Within r²SCAN+rVV10, gold-197 Mössbauer spectra of SrLaAuTe3 (Pnma) is found to have a QS(Au) of 4.43 mm/s, an EFG Vzz (Au) of 41.6 ×10²¹ V/m² and a quadrupole asymmetry parameter for gold of 0.13.

SrFe2AsP (I4mm) was studied in r²SCAN + spin-orbit coupling, where its MCA constant equals 0.056 MJ/m³ and its magnetocrystalline energy equals 0.017 meV per magnetic atom.

Within r²SCAN + spin-orbit coupling, Zr2TiNb (P4/mmm) is found to have a MCA constant of -0.085 MJ/m³ and a magnetocrystalline energy of -0.022 meV per magnetic atom.

Within r²SCAN+rVV10, BaAgAuGeSe4 (C2) is found to have a square root of the per-axis mean-square displacement (MSD) of Ag at 298 K of 0.180 Å, a square root of the per-axis mean-square displacement (MSD) of Ba at 298 K of 0.133 Å, a square root of the per-axis mean-square displacement (MSD) of Au at 298 K of 0.149 Å, a square root of the per-axis mean-square displacement (MSD) of Ge at 298 K of 0.112 Å and a square root of the per-axis mean-square displacement (MSD) of Se at 298 K of 0.128 Å.